According to r2SCAN meta-GGA, Cu2In3PtSc3 [P-62m, No. 189] has an EFG Vzz (Sc) of 0.47 ×10²¹ V/m², a quadrupole asymmetry parameter for scandium of 0.18, an absolute value of the nuclear quadrupole coupling constant of scandium of 2.49 MHz, a highest Sc NQR frequency of 0.532 MHz, an EFG Vzz (Cu) of 3.91 ×10²¹ V/m² and a quadrupole asymmetry parameter for copper of 0.00.